Calculated properties

| Crystal | Case | Method | Remark | ε(0/-1) − E_VBM, Al₀.₂₅Ga₀.₇₅N [eV] |
|---|---|---|---|---|
| Ga_Si near the Si₃N₄/Al₀.₂₅Ga₀.₇₅N polar-face interfaces | 2.8 Å into the amorphous Si3N4 from interface 2, the N face, (000-1), of Al0.25Ga0.75N against Si3N4, at a site bonded to 4 N | TASK | one site in one model; a metastable level in HSE06; not converged with the cell's size; the same calculation in HSE06 missed its lab check | 1.09 |